compound, system, theory, remark, free energy of adsorption with harmonic vibrational contributions at 200 °C and 10 Pa [eV], free energy of adsorption with harmonic vibrational contributions at 300 °C and 10 Pa [eV], free energy of adsorption with harmonic vibrational contributions at 400 °C and 10 Pa [eV]
AlH2(acac)/Co(0001), acac: acetylacetonate, optB88-vdW//rev-vdW-DF2, "the same calculation in rev-vdW-DF2 missed its lab check on binding energies; some starts fell apart, so it may be short-lived", -0.37, -0.06, 0.25
Cu(dmap)2 adsorbed on Al/Cu-terminated η2-CuAl(001) (axes b < c < a), dmap: 1-dimethylamino-2-propoxide, optB88-vdW//rev-vdW-DF2, the same calculation in rev-vdW-DF2 missed its lab check on binding energies, -3.70, -3.39, -3.07
Ir(C2H4)2Cp adsorbed on Si-terminated IrSi(011) (axes b < a < c), -, optB88-vdW//rev-vdW-DF2, the same calculation in rev-vdW-DF2 missed its lab check on binding energies, -0.12, 0.21, 0.53
AlI3 adsorbed on Al-terminated Ni2Al3(10-11), -, r2SCAN+rVV10//rev-vdW-DF2, "the same calculation in rev-vdW-DF2 missed its lab check on binding energies; some starts fell apart, so it may be short-lived", -1.67, -1.40, -1.14
Al(CH3)ClI at Al-terminated ZrAl3(110) (D0₂₃ phase), -, rev-vdW-DF2, "this method missed its lab check on binding energies; some starts fell apart, so it may be short-lived", -0.66, -0.39, -0.12
CH4 adsorbed on Si/Ti-terminated Ti5Si3(0001), -, optB88-vdW//rev-vdW-DF2, the same calculation in rev-vdW-DF2 missed its lab check on binding energies; the program warned about an electronic state, 0.70, 0.88, 1.06
SiClF3 adsorbed on Co/Si-terminated CoSi2(110), -, r2SCAN+rVV10//rev-vdW-DF2, the same calculation in rev-vdW-DF2 missed its lab check on binding energies, 0.78, 1.01, 1.23
Ru(chd)(CO)3 adsorbed on Ru(10-15), "chd: 1,3-cyclohexadiene", optB88-vdW//rev-vdW-DF2, "the same calculation in rev-vdW-DF2 missed its lab check on binding energies; some starts fell apart, so it may be short-lived", -2.82, -2.50, -2.18
NH3 on Al/Cu-terminated θ-CuAl2(101), -, r2SCAN+rVV10//rev-vdW-DF2, the same calculation in rev-vdW-DF2 missed its lab check on binding energies, 0.12, 0.34, 0.56
adsorbed MoOI2 on the Mo–Si-terminated t-MoSi2(110) surface (t = tetragonal), -, optB88-vdW//rev-vdW-DF2, the same calculation in rev-vdW-DF2 missed its lab check on binding energies, -3.65, -3.33, -3.01
AlH(CH3)Cl adsorbed on Al-terminated NiAl(100), -, RPBE//rev-vdW-DF2, the same calculation in rev-vdW-DF2 missed its lab check on binding energies, -0.51, -0.24, 0.02
Al(C2H5)2(acac) adsorbed on Al/Ru-terminated RuAl(110), acac: acetylacetonate, optB88-vdW//rev-vdW-DF2, the same calculation in rev-vdW-DF2 missed its lab check on binding energies, -0.79, -0.44, -0.10